formula  symmetry  case  functional  remark  ΔHf (EF = E_VBM + Eg/2) [eV]
MgGeTe2  R-3m  lithium-on-magnesium substitution, in the growth that favours it most  r2SCAN+rVV10 with HSE06 band edges  Its formation energy is below zero at every Fermi level, so either the crystal takes up this defect in bulk, or a competing phase that would limit it isn't listed  -0.52
zircon-type YAsO4  -  fluorine-on-oxygen substitution, in the growth that favours it most  r2SCAN with HSE06 band edges  further charges may be stable  1.28
BeZnGe2As4  I-42m  Al on Ge's site, in the growth that favours it most  r2SCAN with HSE06 band edges  -  0.19
BiGaIr2S6  P2_1/m  tin-on-bismuth substitution, in the growth that favours it most  r2SCAN with HSE06 band edges  -  0.08
ZnBe2Se3  Cc  interstitial selenium, in the growth that favours it most  r2SCAN with HSE06 band edges  further charges may be stable  3.42
SrZnPF  P4/nmm  F vacancy, in the growth that favours it most  r2SCAN with HSE06 band edges  -  0.42
luzonite-type In0.25Ga0.75P  -  erbium-on-indium substitution, in the growth that favours it most  r2SCAN with HSE06 band edges  -  2.16
InSiSe3  P-31m  chlorine-on-selenium substitution, in the growth that favours it most  r2SCAN+rVV10 with HSE06 band edges  further charges may be stable  0.23